C8H32N4O16P4 (space group I-4), at 2 GPa
functional: rVV10
volume: 8.2 Å3/atom